First-principles data

Q: What does r²SCAN+rVV10 give for MgScTiCSn [Pmmm] (+0.75% uniaxial strain along [010])?
A: The density of states within about 0.2 eV of the Fermi level is 0.548 states/eV per atom, the energy relative to the unstrained cell is 0.565 meV/atom and the uniaxial stress, positive in tension is 1.354 GPa.

Task: estimate the vdW-DF-C09 result for TiIn [Pmma] (on the lattice of TiAl).
Answer: density of states within about 0.2 eV of the Fermi level 0.949 states/eV per atom and mean Fermi velocity 2.344 10⁵ m/s